Computed values

Crystal  Case  Method  Remark  Energy of solution of nitrogen from NH3, releasing H2O [eV per N]  Change in vacuum-level offset upon doping (face nearer the dopants minus far face) [eV]
free-standing rutile (P42/mnm) TiO2(110) slab with 6 cation layers  2×1 in-plane supercell, bare slab, 2 N replacing O plus 1 O vacancy in a 38 Å² cell, dopants one cation layer below the surface  LDA on r2SCAN+rVV10 geometries  not checked against measurements  2.863  -0.85